Computed values

At the GGA-PBE level, the chromium iron germanide Cr3Fe3Ge2 [P-6m2] shows a net moment of 0.74 μB/atom.
According to r²SCAN, the iron rhodium nitride Fe3RhN [Pm-3m] (+1.6% biaxial (111) strain at constant perpendicular cell length) (remark: doubtful) has an energy relative to the unstrained cell of 6.136 meV/atom and a mean in-plane stress, positive in tension of 5.076 GPa.
At the LAK level, lanthanum orthotantalate (LaTaO4) [P-4m2] shows an energy of formation of -3.27 eV/atom.
At the GGA-PBEsol level, the lanthanum yttrium aluminum oxide LaYAl2O6 [P-3m1] shows an elastic constant C13 of 146.2 GPa, an elastic constant C33 of 271.5 GPa, an elastic constant C44 of 116.2 GPa, a Poisson's ratio (Hill average) of 0.330, a longitudinal speed of sound in a polycrystal of 7.122 km/s and a transverse speed of sound in a polycrystal of 3.588 km/s.
At the LDA level, the Fe-Pt-Ni compound FePt2Ni5 [P4/mmm] (remark: doubtful: it includes the strain energy of another functional's geometry) shows an energy of formation of -0.09 eV/atom.
At the r²SCAN level, CdZnSeTe [R3m] shows an energy of formation of -0.67 eV/atom.
At the HSE06 level, B4Al2P5As [Pmm2] shows a computed band gap of 0.56 eV.
According to r²SCAN, HfZr2GeO8 [P-4m2] (remark: doubtful: it includes the strain energy of another functional's geometry) has an energy of formation of -3.15 eV/atom.
According to PET-MAD-S 1.6 (machine-learned potential), an ultrathin sheet of zinc thioindate (ZnIn2S4) (both in-plane lattice constants changed by -1.2%) has an energy relative to the unstrained cell of 3.374 meV/atom and a mean in-plane stress, positive in tension of -2.481 N/m.
At the GGA-PBEsol level, ordered Ge0.875Si0.125 [P3m1] (+3% biaxial strain parallel to (0001)) shows a strain normal to the (0001) plane of -1.119 %.
At the PBE+D3 level, ordered Cd0.5Zn0.5S [P3m1] shows a volume of 22.3 Å³/atom.
According to GGA-PBE, the vanadium titanium silicide VTi2Si6 [Fmmm] has a volume of 13.9 Å³/atom.
At the GGA-PBEsol level, Sr2ScNbO6 [P4/mmm] shows a density of 5.155 g/cm³, a mean distance to the nearest neighbour of 2.127 Å, a lattice constant a of 4.032 Å, a lattice constant c of 8.108 Å and a mean distance from the Nb site to its 6 nearest neighbours of 1.987 Å.
According to PBE+D3, an ultrathin sheet of thallium gallium ditelluride (TlGaTe2) has a computed band gap of 0.54 eV.
According to r²SCAN, Ge2ScGaTe5 [P3m1] has a density of states at the Fermi level of 0.386 states/eV per atom.
At the SevenNet-0 (machine-learned potential) level, MgAg2SiTe4 [Aem2] shows an energy of formation of -0.24 eV/atom.
According to vdW-DF-cx, the indium aluminum oxide InAlO3 [R32] (remark: doubtful) has a hole mass (harmonic mean over directions) of 1.892 m_e.
At the LDA level, the Ni-Co-Al compound NiCo2Al6 [P4/mmm] (at a pressure of 4 GPa) shows a density of states within about 0.2 eV of the Fermi level of 0.465 states/eV per atom.
According to r2SCAN+rVV10, ordered In0.5Ga0.5Se0.5Te0.5 [P-3m1] (-1% biaxial strain parallel to (0001)) (remark: without LO-TO splitting) has a top optical phonon of 260 cm-1.
According to GGA-PBEsol, CuAu-ordered InGaSb2 [P-4m2] (+1% biaxial strain in the (001) plane) has a volume of 31.8 Å³/atom.
At the GGA-PBE level, ordered Mg0.5Zn0.5O [P4/mmm] (-0.75% biaxial strain parallel to (100)) shows a lattice constant c of 4.258 Å, a density of 5.147 g/cm³, a mean distance to the nearest neighbour of 2.129 Å, a shortest distance from Zn to its first shell of neighbours of 2.129 Å, a longest distance from Zn to its first shell of neighbours of 2.147 Å and a strain normal to the (100) plane of 0.494 %.
When GaP (F-43m) is measured, the shear modulus is 56.5 GPa, the Young's modulus is 139 GPa (polycrystal, 298 K), the C11 is 141.2 GPa (cubic ZnS structure), the C12 is 62.4 GPa and the C44 is 70.33 GPa (single crystal, 300 K). According to GGA-PBE, gallium monophosphide (GaP) has a shear modulus (Hill average) of 51.30 GPa, a Young's modulus (Hill average) of 125.7 GPa, an elastic constant C11 of 124.8 GPa, an elastic constant C12 of 52.06 GPa and an elastic constant C44 of 64.57 GPa.
At the SevenNet-0 (machine-learned potential) level, Si4Ge3C [P-43m] (+2% uniaxial strain along [111]) shows an energy relative to the unstrained cell of 2.069 meV/atom and a uniaxial stress, positive in tension of 1.816 GPa.
At the WC level, SrCaPI [P4/mmm] shows a lowest optical phonon at the zone centre (negative if imaginary) of -34.01 cm⁻¹.